Simulation summary

Crystal & Symmetry & Functional & Remark & E_mix (ref. LaPb3 and LaSn3, both Pm-3m) [meV/atom] \\
\hline
LaSnPb2 & P4/mmm, no. 123 & WC & doubtful: it includes the strain energy of another functional's geometry & 6.966 \\